Calculations on La₅AgSi₃ (P6̄2m) with r2SCAN yield a mean La Bader volume of 24.7 Å³, a mean Ag Bader volume of 25.8 Å³ and a mean Si Bader volume of 34.1 Å³.

Calculations on AcAgCr2O8 (P-3m1) with r²SCAN + spin-orbit coupling yield a VB spin splitting of 0.00 meV, a spin-splitting coefficient αVB of 0.00 eV Å, a spin-orbit-induced spin splitting in the conduction band of 0.00 meV and a conduction band spin splitting parameter αc of 0.00 eV Å.

With r2SCAN, we obtain for Y₂PdAl₈ (P4/mmm) a volume-normalized absorption cross section of a small nanosphere in water (400–700 nm) of 10 μm²/μm³ and a volume-normalized absorption cross section of a small nanosphere in water (700–1350 nm) of 5.2 μm²/μm³.

Calculations on BaCu5ZnP2 (P4/mmm) with r2SCAN yield a PDOS(EF) of barium 5d orbitals per eV per atom of Ba of 0.18, a PDOS(EF) of copper 3d orbitals per eV per atom of Cu of 0.076, a PDOS(EF) of zinc 3d orbitals per eV per atom of Zn of 0.002 and a PDOS(EF) of phosphorus 3p orbitals per eV per atom of P of 0.25.

With r²SCAN+rVV10, we obtain for In₅AtBr₄ (C2/m) a mean In Bader volume of 29.0 Å³, a mean At Bader volume of 50.0 Å³ and a mean Br Bader volume of 35.7 Å³.

Calculations on TmNiGe₂ (Cmcm) with r2SCAN (remark: metallic, and in good metals electrons carry most of the heat) yield a carrier thermal conductivity at 300 K according to the Wiedemann–Franz law of 27 W/m·K, a B/G ratio of 2.91, a longitudinal acoustic velocity of 4.27 km s⁻¹, a transverse speed of sound of 2.08 km s⁻¹, an average sound velocity of 2.33 km s⁻¹, a Debye temperature TD of 270 K and a minimal lattice thermal conductivity (k_min) of 0.71 W/m·K.

With r2SCAN, we obtain for Ba₄SrIn₂ (R3̄m) a shear elastic modulus of 8.3 GPa, a Young's modulus (Y) of 21.4 GPa, a lateral contraction ratio ν of 0.29, a ρ of 4.55 g/cm³, a modulus of hydrostatic compression of 16.9 GPa and a universal elastic anisotropy index of 1.0.

With r²SCAN+rVV10, we obtain for Tl2LaP2S7 (C2/m) an energy offset between the first and second valence bands of 0.02 eV.

With r²SCAN+U, we obtain for FeTa₂O₆ (P2) a Fe-site μ_spin magnitude (incl. SOC) of 3.45 μ_B.

With r²SCAN shifted to the HSE06 gap, we obtain for BiGaWO₆ (P3̄1c) a zero-frequency electronic refractive index of 2.37, an ε∞ of 5.59, a 589 nm refractive index of 2.50, a Δn (long-wavelength limit) of 0.020, a 589 nm birefringence of 0.047 and an Abbe no. of 13.

Calculations on double perovskite Ba₂InSbO₆ with r2SCAN yield a Ba-site Vzz of 0.00 ×10²¹ V/m², an In-site Vzz of 0.00 ×10²¹ V/m², a Sb-site Vzz of 0.00 ×10²¹ V/m², an O-site Vzz of 10.9 ×10²¹ V/m², an EFG asymmetry (O) of 0.00 and an O quadrupolar coupling constant CQ (absolute value) of 6.75 MHz.

With r2SCAN, we obtain for LaAu₉Bi₂ (R3̄m) an interband part of Im ε(ω) at a photon energy of 0.5 eV of 61, an interband part of Im ε(ω) at a photon energy of 0.75 eV of 42, an interband part of Im ε(ω) at a photon energy of 1 eV of 47, an interband part of Im ε(ω) at a photon energy of 1.25 eV of 30, an interband part of Im ε(ω) at a photon energy of 1.5 eV of 27 and an interband part of Im ε(ω) at a photon energy of 2 eV of 21.